AlAuTe2 (P3m1, #156) (-2.4% (0001) biaxial strain) was studied in r2SCAN+D3(BJ), where its mean density of states in a window of roughly ±0.2 eV centred on EF equals 0.230 states/eV per atom and its Fermi velocity averaged over the Fermi surface equals 3.311 10⁵ m/s.
Within rSCAN, Pd5Ti (F-43m, #216) is found to have a mean density of states in a window of roughly ±0.2 eV centred on EF of 0.742 states/eV per atom.
hcp yttrium (P63/mmc, #194) (+0.75% uniaxial deformation along [11-20]) was studied in DFT (PBEsol), where its mean density of states in a window of roughly ±0.2 eV centred on EF equals 1.934 states/eV per atom, its Fermi velocity averaged over the Fermi surface equals 2.615 10⁵ m/s, its energy relative to the unstrained structure equals 0.262 meV per atom and its uniaxial stress σ (positive in tension) equals 0.463 GPa.
Within revPBE, PbCdMg2 (F-43m, #216) is found to have a mean density of states in a window of roughly ±0.2 eV centred on EF of 0.408 states/eV per atom.
AuAg3Sn4 (C2/m) was studied in PW91+SOC, where its mean density of states in a window of roughly ±0.2 eV centred on EF equals 0.360 states/eV per atom.
hexagonal close-packed nickel (+0.8% uniaxial deformation along [1-100]) was studied in DFT-LDA, where its mean density of states in a window of roughly ±0.2 eV centred on EF equals 1.992 states/eV per atom, its spin polarization ratio near the Fermi energy equals -83.23 %, its maximum atom-resolved spin moment equals 0.677 μ_B, its energy relative to the unstrained structure equals 0.671 meV per atom and its uniaxial stress σ (positive in tension) equals 2.345 GPa. Measurements on unstrained Ni (fcc, Fm-3m) find an ordered moment of 0.6 μB (for Ni, 0 K, neutron diffraction).
ZnAg (Pm-3m, #221) (at the lattice parameters of MnZn) was studied in optB88-vdW, where its mean density of states in a window of roughly ±0.2 eV centred on EF equals 0.213 states/eV per atom and its Fermi velocity averaged over the Fermi surface equals 15.59 10⁵ m/s.
BiPtLu (F-43m, #216) (at the lattice parameters of LaPtBi) was studied in revPBE, where its mean density of states in a window of roughly ±0.2 eV centred on EF equals 0.145 states/eV per atom.
Within optB88-vdW, Fe2ScLiO4 (P4/mmm, #123) is found to have a mean density of states in a window of roughly ±0.2 eV centred on EF of 0.458 states/eV per atom, a spin polarization ratio near the Fermi energy of -59.38 % and a maximum atom-resolved spin moment of 2.590 μ_B.
Within DFT-LDA, eta-InCu2 (P63/mmc, #194) (at a pressure of 2.5 GPa) is found to have a mean density of states in a window of roughly ±0.2 eV centred on EF of 0.192 states/eV per atom.
rock-salt vanadium monoxide (Fm-3m, #225) (at the lattice parameters of VN) was studied in DFT (PBEsol), where its mean density of states in a window of roughly ±0.2 eV centred on EF equals 1.083 states/eV per atom, its Fermi velocity averaged over the Fermi surface equals 4.702 10⁵ m/s and its maximum atom-resolved spin moment equals 0.001 μ_B.
Within DFT (r2SCAN), NbScCS (R3m, #160) (-2.4% uniaxial deformation along [0001]) is found to have a mean density of states in a window of roughly ±0.2 eV centred on EF of 0.272 states/eV per atom, a Fermi velocity averaged over the Fermi surface of 3.472 10⁵ m/s, an energy relative to the unstrained structure of 6.846 meV per atom and a uniaxial stress σ (positive in tension) of -5.986 GPa.
ScCsBr2Cl (P4/mmm, #123) (+2.25% (110) biaxial strain) was studied in DFT (r2SCAN), where its mean density of states in a window of roughly ±0.2 eV centred on EF equals 0.558 states/eV per atom.
CoRuMoTi3 (P4mm, #99) (+1% (001) biaxial strain) was studied in DFT (PBE), where its mean density of states in a window of roughly ±0.2 eV centred on EF equals 0.783 states/eV per atom, its spin polarization ratio near the Fermi energy equals -5.87 %, its maximum atom-resolved spin moment equals 0.587 μ_B, its energy relative to the unstrained structure equals 2.952 meV per atom and its half-trace of the in-plane stress tensor (compression negative) equals 3.492 GPa.
Within DFT (PBE), a sheet of ZrPtSe3Te is found to have a mean density of states in a window of roughly ±0.2 eV centred on EF of 0.231 states/eV per atom.
Within DFT (PBEsol), InCoAgPd3 (P3m1, #156) is found to have a mean density of states in a window of roughly ±0.2 eV centred on EF of 1.179 states/eV per atom, a spin polarization ratio near the Fermi energy of -69.14 % and a maximum atom-resolved spin moment of 1.920 μ_B.
hexagonal close-packed technetium was studied in DFT (PBEsol), where its mean density of states in a window of roughly ±0.2 eV centred on EF equals 0.967 states/eV per atom, its Fermi velocity averaged over the Fermi surface equals 5.172 10⁵ m/s and its melting point equals 2515 K. Experiment gives Tc (P63/mmc) a melting point of 2200 °C.
B2 RuHf was studied in DFT-LDA, where its mean density of states in a window of roughly ±0.2 eV centred on EF equals 0.228 states/eV per atom and its Fermi velocity averaged over the Fermi surface equals 6.751 10⁵ m/s.
Within RPBE, Ga3SbS4 (I4/mmm, #139) is found to have a mean density of states in a window of roughly ±0.2 eV centred on EF of 0.459 states/eV per atom.
Within LDA (VWN), manganese distannide (MnSn2) (I4/mcm, #140) (-2.25% (100) biaxial strain) is found to have a mean density of states in a window of roughly ±0.2 eV centred on EF of 0.602 states/eV per atom, a spin polarization ratio near the Fermi energy of -29.49 % and a maximum atom-resolved spin moment of 1.946 μ_B. As measured, unstrained MnSn2 (CuAl2 (C16) type, I4/mcm) has an ordered moment of 2.36 μB (for Mn, 77 K, neutron diffraction).
NiPtFe2 (P2/m, #10) was studied in DFT (PBE), where its mean density of states in a window of roughly ±0.2 eV centred on EF equals 0.882 states/eV per atom, its Fermi velocity averaged over the Fermi surface equals 3.109 10⁵ m/s, its spin polarization ratio near the Fermi energy equals -57.91 % and its maximum atom-resolved spin moment equals 2.845 μ_B.
beta-zirconium monosilicide (Cmcm, #63) (-2.25% (010) biaxial strain) was studied in DFT (PBEsol), where its mean density of states in a window of roughly ±0.2 eV centred on EF equals 0.275 states/eV per atom.
Within DFT-LDA, Co2AgCu3 (Pm) (on the lattice of Pt2AgCu3) is found to have a mean density of states in a window of roughly ±0.2 eV centred on EF of 1.021 states/eV per atom, a spin polarization ratio near the Fermi energy of -64.01 % and a maximum atom-resolved spin moment of 1.634 μ_B.
Within LAK, ZnLiH2 (P4/mmm, #123) is found to have a mean density of states in a window of roughly ±0.2 eV centred on EF of 0.149 states/eV per atom.